DFT-r2SCAN run on FeAl in Pm-3m, No. 221, (111) surface, 16.4 Å thick slab with Fe- and Al-terminated faces, cleaved between planes 0.82 Å apart, relaxed in a (1×1) surface cell (remark: a lower, probably false magnetic state was set aside) finished: vacuum work function (on the side cut with Fe outermost) = 4.70 eV, vacuum work function (on the side cut with Al outermost) = 4.75 eV
DFT-r2SCAN run on MoP in P-6m2, (10-10) surface, WC-type structure, 16.8 Å slab, relaxed in the 1×1 cell, cut between atomic planes 1.87 Å apart, with P outermost on one side and Mo on the other (remark: r2SCAN probably overstates the clean faces' magnetism) finished: vacuum work function (on the side cut with P outermost) = 5.39 eV, vacuum work function (on the side cut with Mo outermost) = 4.80 eV
DFT-PBEsol run on Co in P63/mmc, No. 194, (20-21) surface, non-reconstructed, misoriented from (10-11), terraces capped by a narrowly spaced plane pair, second most energetically favorable edge termination at the PBEsol level, its lowest-coordination site being Co with 6 nearest neighbors (remark: not checked against measurements) finished: vacuum work function = 4.56 eV; vs experiment: Co (phase not stated): work function = 5 eV (typical literature value)
DFT-r2SCAN run on MoC in P-6m2, No. 187, (10-10) surface, WC-type, 17.7 Å thick slab, relaxed (1×1) surface cell, cleaved between atomic layers 1.68 Å apart, one face C-terminated and the other Mo-terminated finished: vacuum work function (on the side cut with C outermost) = 5.36 eV, vacuum work function (on the side cut with Mo outermost) = 4.70 eV
LDA on rescaled PBEsol geometries run on NiSi2, (597) surface, fluorite structure, unreconstructed, terrace ending in a whole Si-Ni-Si layer, vicinal to (111), second lowest-energy edge termination in PBEsol at midway chemical potentials, whose least coordinated atom is Si with 5 neighbours, with 1 more Si atom per period than the crystal and its terraces would have (remark: not checked against measurements) finished: vacuum work function = 4.82 eV
r2SCAN+rVV10 on rescaled PBEsol geometries run on Ti in P63/mmc, No. 194, (1 1 -2 11) face, stepped surface with (0001) terraces, unreconstructed (remark: not checked against measurements; run without spin, though a magnetic state lies lower) finished: vacuum work function = 3.91 eV
LDA on rescaled PBEsol geometries run on TiN in Fm-3m, (553) surface, unreconstructed, vicinal to Ti-ended (111), second lowest-energy edge termination in PBEsol at midway chemical potentials, whose least coordinated atom is Ti with 2 neighbours, with 0.33 fewer N atoms per period than the crystal and its terraces would have (remark: not checked against measurements) finished: vacuum work function = 4.28 eV; vs experiment: TiN (Fm-3m): work function = 3.74 eV
RPBE on rescaled PBEsol geometries run on W in Im-3m, (523) surface, unreconstructed, vicinal to (211) (remark: not checked against measurements) finished: vacuum work function = 4.23 eV; vs experiment: W (Im-3m): work function = 4.5 eV (approximate)
DFT-r2SCAN run on RuO2 in P42/mnm, (101) surface, rutile-type structure, 15.3 Å slab, relaxed in the 1×1 cell, cut between atomic planes 0.99 Å apart, with O outermost on both sides finished: vacuum work function = 5.31 eV; vs experiment: RuO2 (P42/mnm): work function = 4.9 eV
DFT-r2SCAN run on Ir in Fm-3m, No. 225, (111) cleavage with Ta replacing Ir atoms at the fracture plane, tantalum sheet concentration 3.91/nm², equivalent to 1 in every 4 primitive planar cells, neutral supercell, split at an interlayer distance of 2.22 Å and then relaxed, Ta on the exposed face finished: vacuum work function (of the face with Ta) = 5.32 eV
DFT-r2SCAN run on TaN in P-6m2, No. 187, (10-10) cleavage with V replacing Ta atoms at the fracture plane, WC-type structure, 2.95 V per nm² or 1 per 4 primitive cells of the plane, neutral cell, cut between atomic planes 1.70 Å apart, with N outermost on one side and Ta on the other, with V on the relaxed surface after cleaving (remark: r2SCAN probably overstates the clean faces' magnetism; the clean faces are a reconstruction, which may need heat to form) finished: vacuum work function (of the face with V, on the side cut with Ta outermost) = 3.91 eV
DFT-r2SCAN run on IrAl in Pm-3m, No. 221, (111) surface, 15.5 Å thick slab, stepped cut, 4.23 × 7.33 Å surface cell (remark: r2SCAN probably overstates the clean faces' magnetism) finished: vacuum work function = 4.90 eV
DFT-PBEsol run on aluminum (111) surface under a 3% biaxial tension finished: vacuum work function = 3.98 eV
DFT-PBEsol run on graphene under 1.5% of biaxial tension finished: vacuum work function = 4.44 eV